compound	symmetry	case	method	remark	result
monoclinic Li₂Sn₂Se₃	C2/m	-	hybrid DFT (HSE06)	-	mean Sn–neighbor distance (5 nearest neighbors) 2.973 Å
monoclinic Sn₃GeSe₈	P2/m	-	DFT-LDA	-	bulk modulus K 39 GPa
cubic HfPdAuGa	F4̄3m	-	DFT (r2SCAN)	-	mean density of states in a window of roughly ±0.2 eV centred on E_F 0.381 states/eV per atom; mean Fermi velocity ⟨v_F⟩ 6.810 10⁵ m/s; direction-averaged ω_p 5.413 eV; product of resistivity and electron mean free path, averaged over directions 12.42 10⁻¹⁶ Ω m²
2H delafossite AuAlO₂	-	-	r2SCAN-L	-	heat of formation -2.04 eV/atom
tetragonal CdLaZnIn₂	I4̄m2	-	hybrid DFT (HSE06)	doubtful: it includes the strain energy of another functional's geometry	heat of formation -0.42 eV/atom
orthorhombic Zn₄SSe₂Te	Pmm2	shear strain of +3.6% between the [100] and [010] directions	Stillinger-Weber (force field)	-	wavenumber of the lowest-lying optical phonon at the Brillouin zone centre (negative if imaginary) 68.35 cm⁻¹
orthorhombic Rb₂P₅N	Fmmm	-	DFT (r2SCAN)	doubtful	directionally averaged hole effective mass (harmonic mean) 0.469 m_0
tetragonal Ru₂TiCN₂	I4/mmm	-	PET-OMat-S (machine-learned potential)	-	volume 9.9 Å³/atom
rhombohedral TiSe₂	R3m	-	GFN1-xTB (tight binding)	doubtful: it relaxed to a cell whose proportions differ from the given one's by over 8%	mean density of states in a window of roughly ±0.2 eV centred on E_F 1.720 states/eV per atom; mean Fermi velocity ⟨v_F⟩ 0.596 10⁵ m/s
cubic CdZrIrNi	F4̄3m	-	optB86b-vdW	without LO-TO splitting	ω_max(Γ) 190 cm⁻¹
rhombohedral Ga₃C	R3̄m	lattice parameters set to Al₃C values	hybrid DFT (HSE06)	-	calculated bandgap energy 0.00 eV
monoclinic IrIn₂	C2/m	-	MACE-MPA-0 (machine-learned potential)	without LO-TO splitting	ω_max(Γ) 168 cm⁻¹
orthorhombic Ti₆SnPb	Amm2	-	DFT (PBEsol)	-	heat of formation -0.24 eV/atom
rhombohedral CaLaAsS	R3m	-	DFT (r2SCAN)	-	volume 26.9 Å³/atom
cubic Al₂LaCu	F4̄3m	-	MACE-MPA-0 (machine-learned potential)	-	volume 19.7 Å³/atom
tetragonal RbNaMg₂Bi₂	P4mm	-	DFT (PBEsol)	-	wavenumber of the lowest-lying optical phonon at the Brillouin zone centre (negative if imaginary) 50.83 cm⁻¹; lattice thermal conductivity at room temperature, averaged over x, y and z 1.284 W m⁻¹ K⁻¹; basal-plane (⊥ c) lattice thermal conductivity at room temperature 1.748 W m⁻¹ K⁻¹; phonon thermal conductivity along the c-axis at room temperature 0.356 W m⁻¹ K⁻¹; κ_l,avg (300 K, no isotope scattering) 1.297 W m⁻¹ K⁻¹